Computed values

Pca2_1 HfO2 (101) slab in vacuum (8 cation layers), polar along c, each face carrying 1 × 2 F in place of 1 O per 36 Å² by r2SCAN+rVV10 (remark: not checked against measurements; it may have no barrier to the lower form; only metastable) => mean metal–ligand bond distance ⟨d⟩ in metal layer 7 numbered from the positive polar face 2.107 Å, mean metal–ligand bond distance ⟨d⟩ in metal layer 8 numbered from the positive polar face 2.058 Å
Pca2_1 Hf0.5Zr0.5O2 (100) slab in vacuum (8 cation layers), P ∥ c, alternating Hf/Zr planes, 2 H2O(ads)/26 Å² on each face by r2SCAN+rVV10 (remark: not checked against measurements) => mean metal–ligand bond distance ⟨d⟩ in metal layer 7 numbered from the positive polar face 2.136 Å, mean metal–ligand bond distance ⟨d⟩ in metal layer 8 numbered from the positive polar face 2.132 Å
freestanding (100)-oriented tetragonal ZrO2 (P42/nmc) thin film with a thickness of 8 cation layers, indexed with a = 3.6 Å, b = 3.6 Å, c = 5.2 Å, coverage of 3 HF per 37 Å² on each surface by r2SCAN+rVV10 (remark: not checked against measurements; it may have no barrier to the lower form; sensitive to the arrangement of H; only metastable) => average nearest-neighbour bond length in cation plane 7 starting from the higher-vacuum-level face 2.132 Å, average nearest-neighbour bond length in cation plane 8 starting from the higher-vacuum-level face 2.097 Å